At the r²SCAN level, In5GaF8 in I-4, no. 82 shows a powder d of 2.84 pm/V, a largest d with pump and harmonic polarised alike of 3.88 pm/V and a Miller ratio of 0.077 pm/V.
According to r²SCAN, delta-Al(OH)3 has a powder d of 0.13 pm/V, a largest d with pump and harmonic polarised alike of 0.18 pm/V and a Miller ratio of 0.027 pm/V.
At the r²SCAN level, Ga5O7(OH) in P63mc, no. 186 shows a powder d of 0.26 pm/V, a largest d with pump and harmonic polarised alike of 0.61 pm/V and a Miller ratio of 0.012 pm/V.
According to r²SCAN, Pb3Ga3Ge2SbO14 in P321, no. 150 has a powder d of 2.89 pm/V, a largest d with pump and harmonic polarised alike of 4.19 pm/V and a Miller ratio of 0.096 pm/V.
According to r²SCAN, COS in R3m, no. 160 has a powder d of 0.70 pm/V, a largest d with pump and harmonic polarised alike of 1.03 pm/V and a Miller ratio of 0.194 pm/V.
At the r²SCAN level, BaSrCaMoO6 in F-43m shows a powder d of 0.45 pm/V, a largest d with pump and harmonic polarised alike of 0.61 pm/V, a refractive index of 2.09 and a Miller ratio of 0.012 pm/V.
At the r²SCAN level, CuMgInTe3 in Cm, no. 8 shows a powder d of 86.3 pm/V, a largest d with pump and harmonic polarised alike of 144 pm/V and a Miller ratio of 0.208 pm/V.
According to r²SCAN, LaSnSbO6 in P312, no. 149 has a powder d of 0.17 pm/V, a largest d with pump and harmonic polarised alike of 0.24 pm/V and a Miller ratio of 0.009 pm/V.
At the r²SCAN level, SiO2 in P6322, no. 182 shows a powder d of 0.00 pm/V and a largest d with pump and harmonic polarised alike of 0.00 pm/V.
At the r²SCAN level, NaI3O8 in P-4, no. 81 shows a powder d of 5.72 pm/V, a largest d with pump and harmonic polarised alike of 7.81 pm/V and a Miller ratio of 0.275 pm/V.
At the r²SCAN level, CsTi3O(PO4)(P2O7)2 in Cm, no. 8 shows a powder d of 2.53 pm/V, a largest d with pump and harmonic polarised alike of 4.68 pm/V and a Miller ratio of 0.236 pm/V.
According to r²SCAN, Ag2Al2Te3Se in C2, no. 5 has a powder d of 29.5 pm/V, a largest d with pump and harmonic polarised alike of 46.1 pm/V and a Miller ratio of 0.120 pm/V.
According to r²SCAN, Ba3GeO5 in R3m, no. 160 has a powder d of 3.41 pm/V, a largest d with pump and harmonic polarised alike of 5.36 pm/V and a Miller ratio of 0.248 pm/V.
At the r²SCAN level, alpha-quartz BeF2 shows a powder d of 0.04 pm/V, a largest d with pump and harmonic polarised alike of 0.06 pm/V and a Miller ratio of 0.075 pm/V.
At the r²SCAN level, Si2(CN2)N2 in Aea2 shows a powder d of 0.75 pm/V, a largest d with pump and harmonic polarised alike of 1.12 pm/V and a Miller ratio of 0.058 pm/V.
According to r²SCAN, In2AlN3 in Cmc21 has a powder d of 2.79 pm/V, a largest d with pump and harmonic polarised alike of 5.37 pm/V and a Miller ratio of 0.021 pm/V.